First-principles data

With r²SCAN, we obtain for monoclinic Cr2AsPS8 in Cm, no. 8 (remark: doubtful) an electron effective mass of 0.59 electron masses.
Calculations on tetragonal SrBe2N2(100) surface in I4/mcm, no. 140 (5.6 Å film) with r²SCAN yield a calculated smallest direct gap of 1.672 eV.
With r²SCAN, we obtain for the Fe_Co defect (site 1 of 2) in tetragonal MoCo3 in I4/mmm, no. 139 (6.67% Fe) a density of states within about 0.4 eV of the Fermi level of 0.826 states/eV per atom, a spin polarisation near the Fermi level of -27.67 %, a net spin moment of the cell of 12.45 μB and a largest spin moment on one atom of 2.664 μB.
With GGA-PBEsol, we obtain for trigonal In2GaP2As(10-10) surface in P-3m1, no. 164 (9.9 Å film) a calculated band gap of 0.00 eV.